DFT results

formula & symmetry & functional & lowest optical-branch frequency at the BZ center (negative for an imaginary mode) [1/cm] & one-third of the trace of the high-frequency dielectric tensor & static refractive index n(0) averaged over directions & optical birefringence (extraordinary minus ordinary) & experiment \\
\hline
Al2 C1 O1 & No. 122 & GGA-PBEsol & 264.6 & 5.713 & 2.390 & -0.041 & Al2 C1 O1 (hexagonal, P63mc): refractive index 2.16 (at 589 nm, along c) \\